At the HSE level, Pd3PtAl8 (Pm-3m) (remark: doubtful: it includes the strain energy of another functional's geometry) shows a mixing energy relative to PdAl2 and PtAl2 in the Fm-3m structure of 2.218 meV per atom.